1. cubic SnP2 (Pa-3, no. 205): r2SCAN meta-GGA E_form -0.04 eV atom⁻¹
2. orthorhombic Fe3Co (Cmmm, no. 65): r2SCAN meta-GGA E_form -0.13 eV atom⁻¹